Within HSE06+D3, Cl2 S2 Zr1 (space group C2/m) is found to have a calculated Eg of 2.27 eV.
Within VASP (PBE), CoSi2/Si (type A, 1/3 P in plane 0, doping 2.5 × 10²⁰ cm⁻³) is found to have an n-type barrier height φBn of 0.350 eV, a depth of EF in the slab's own bands of 0.00 eV and a log10 of the p-type specific contact resistance of -8.84 Ω cm².
Within r²SCAN+rVV10, Cl5 Cu1 Rb4 (space group C2/m) is found to have a heat of formation of -1.90 eV per atom.
Within r²SCAN+rVV10, K3 Rb1 Se4 (space group C2) is found to have a calculated Eg of 1.83 eV.
Cl6 K2 Si1 (space group Fm-3m) was studied in r²SCAN+rVV10, where its heat of formation equals -1.83 eV per atom.
Within r²SCAN+rVV10, a (111)-oriented surface of c-zirconium(IV) oxide is found to have a VBM depth below vacuum of 7.21 eV.
HgThV2O8 (space group I-4m2) was studied in r²SCAN+rVV10, where its crystal density equals 6.51 g/cm³, its decomposition energy (negative if stable) equals -3 meV per atom and its energy of cohesion equals 5.95 eV per atom.
MgIr3B2 (space group I-4m2) was studied in r²SCAN, where its crystal density equals 14.16 g/cm³, its decomposition energy (negative if stable) equals 26 meV per atom, its energy of cohesion equals 6.30 eV per atom and its density of states at the Fermi energy equals 0.33 per eV per atom.
SrLaAl6 (space group Amm2) was studied in r²SCAN, where its calculated Eg equals 0.00 eV.
UTaO5F (space group P-1) was studied in HSE, where its calculated Eg equals 3.95 eV.
Na2Si3O7 (space group C2/c) was studied in r²SCAN, where its r2SCAN electronic dielectric constant equals 2.71.
Within our DFT code (LDA), Br on strained Si(111) (ε = −3%) (remark: counted from the hydrogen-terminated face) is found to have a change in surface stress of -0.658 N/m.
beta-zirconium nitride bromide was studied in HSE06+D3, where its calculated Eg equals 2.33 eV.
Within VASP (PBEsol), the Σ5(210) GB in Ta with two B solutes is found to have a GB energy of -1.36 J/m2, an embrittling potency of the solute of -1.11 eV per solute and a GB expansion δz of 0.686 Å.
O2 Rb1 Tl1 (space group R-3m) was studied in r²SCAN, where its total magnetic moment per atom equals 0.00 μB/atom.
Al1 Ni5 (space group P2/m) was studied in r²SCAN, where its average volume per atom equals 10.9 A^3/atom.